Calculated properties

C₁₈H₁₅FN₂O₂ (P1̄) was studied in r2SCAN+rVV10, where its electron DOS mass m_de equals 6.2 m_e, its 300 K effective density of conduction-band states N_C equals 3.9e+20 cm^-3, its ΔE to next CB equals 0.21 eV, its valence-band hole effective mass equals 5.7 m_e, its effective hole mass for density of states calculations equals 5.1 m_e and its effective density of states for holes at T = 300 K equals 2.9e+20 cm^-3.
Within DFT (r2SCAN), MgPd₄Ag (Cmmm) is found to have a reflectivity (450 nm) of 54 %, a reflectivity (550 nm) of 59 %, a reflectivity (633 nm) of 62 % and a reflectivity (650 nm) of 63 %.
Ca2Ga7Ge (P-4m2) was studied in DFT (r2SCAN), where its Bader partial charge averaged over Ca sites equals 1.42 e, its Bader partial charge averaged over Ga sites equals -0.33 e and its Bader partial charge averaged over Ge sites equals -0.55 e.
Ca2MgPd4As3 (P-4m2) was studied in DFT (r2SCAN), where its Ca 3d contribution to N(E_F) in states per eV per Ca atom equals 0.31, its Pd 4d contribution to N(E_F) in states per eV per Pd atom equals 0.40, its As 4s contribution to N(E_F) in states per eV per As atom equals 0.038 and its As 4p contribution to N(E_F) in states per eV per As atom equals 0.55.
Ca₃Ag₂Sn₃ (Cmcm) was studied in DFT (r2SCAN), where its mean interband ε″ (800–2500 nm) equals 18.
C₃₂H₂₈Cl₄CuN₆O₂ (P1̄) was studied in r2SCAN+rVV10, where its effective density of states for holes at T = 300 K equals 3.1e+20 cm^-3, its E(VB) − E(VB−1) in the spin channel of the valence-band maximum equals 0.18 eV and its energy separation between the spin-up and spin-down valence-band maxima equals 0.22 eV.
W2Ir2PtB5 (Imm2) was studied in DFT (r2SCAN), where its C44 equals 145 GPa, its C55 equals 164 GPa and its C66 equals 162 GPa.
La3Y3Si4 (Amm2) was studied in DFT (r2SCAN), where its La 5d orbital occupancy per atom equals 2.4, its mean energy of the filled lanthanum 5d states measured from the Fermi level equals -1.57 eV, its La 4f orbital occupancy per atom equals 0.1, its mean energy of the filled lanthanum 4f states measured from the Fermi level equals -1.21 eV, its Y 4d orbital occupancy per atom equals 2.0 and its mean energy of the filled yttrium 4d states measured from the Fermi level equals -1.81 eV.